We ran r²SCAN on Eu(OH)₂·H₂O [P2₁/m, no. 11] and found that its Eu 5d contribution to N(EF) in states per eV per Eu atom is 0.004, its Eu 4f contribution to N(EF) in states per eV per Eu atom is 0.83, its O 2p contribution to N(EF) in states per eV per O atom is 0.002 and its H 1s contribution to N(EF) in states per eV per H atom is 0.00.
We ran r²SCAN on Mn3Ru3ZnP4 [P-6m2] and found that its Mn 3d contribution to N(EF) in states per eV per Mn atom is 0.55, its Ru 4d contribution to N(EF) in states per eV per Ru atom is 0.86, its Zn 3d contribution to N(EF) in states per eV per Zn atom is 0.007 and its P 3p contribution to N(EF) in states per eV per P atom is 0.27.
We ran r²SCAN on VPdPt2 [I4/mmm] and found that its V 3d contribution to N(EF) in states per eV per V atom is 1.28, its Pd 4d contribution to N(EF) in states per eV per Pd atom is 0.38 and its Pt 5d contribution to N(EF) in states per eV per Pt atom is 0.39.
When Ni₃La₂Si [P6₃/mmc, no. 194] is calculated with r²SCAN, the La 5d contribution to N(EF) in states per eV per La atom is 0.44, the La 4f contribution to N(EF) in states per eV per La atom is 0.050, the Ni 3d contribution to N(EF) in states per eV per Ni atom is 0.69 and the Si 3p contribution to N(EF) in states per eV per Si atom is 0.35.
When SnInF₆ [Fm3̄m, no. 225] is calculated with r²SCAN, the In 5s contribution to N(EF) in states per eV per In atom is 0.11, the In 5p contribution to N(EF) in states per eV per In atom is 0.099, the Sn 5s contribution to N(EF) in states per eV per Sn atom is 0.66, the Sn 5p contribution to N(EF) in states per eV per Sn atom is 0.015 and the F 2p contribution to N(EF) in states per eV per F atom is 0.055.
We ran r²SCAN on o-zirconium ruthenium phosphide and found that its Zr 4d contribution to N(EF) in states per eV per Zr atom is 0.71, its Ru 4d contribution to N(EF) in states per eV per Ru atom is 0.80 and its P 3p contribution to N(EF) in states per eV per P atom is 0.16.
We ran r²SCAN on Sc2Ru4Ga3 [C2/m] and found that its Sc 3d contribution to N(EF) in states per eV per Sc atom is 0.29, its Ru 4d contribution to N(EF) in states per eV per Ru atom is 0.44, its Ga 4s contribution to N(EF) in states per eV per Ga atom is 0.025 and its Ga 4p contribution to N(EF) in states per eV per Ga atom is 0.18.
When Zn₈Ti₃Hf [P3m1, no. 156] is calculated with r²SCAN, the Hf 5d contribution to N(EF) in states per eV per Hf atom is 0.83, the Ti 3d contribution to N(EF) in states per eV per Ti atom is 1.01 and the Zn 3d contribution to N(EF) in states per eV per Zn atom is 0.015.